Simulation summary

Formula, System, Functional, Remark, Segregation energy from its most stable site in bulk Ru (negative if bound) (most stable site) [eV]
Co at the (10-13)[1-210] symmetric tilt grain boundary in hcp Ru, 1.5 solute atoms per nm², DFT (PBEsol), the same calculation in r2SCAN missed its lab check, -0.27